First-principles data

Calculations on a neutral iridium vacancy (V_Ir) in IrGe4 [C2/c, #15] (30-atom cell, Ir-rich) with DFT (r2SCAN) (remark: doubtful: the cells may differ in a second way, such as a distortion that only some of them made, so their differences needn't come from the stated change) yield an energy of formation of 2.2 eV.